- amorphous TiO2 network, reaction Ti-O + H2 → Ti-H + H-O of one molecule with one Ti-O bond, at one 1.87 Å bond picked for a low transition state, with the attacked Ti bonded to 5 O, and the leaving O to 3 Ti at angles of 101° and 124° to the bond, before the molecule comes: r²SCAN+rVV10 (remark: a learned potential made the glass) Bader charge of the attacked Ti 2.27 e, Bader charge of the leaving O -1.16 e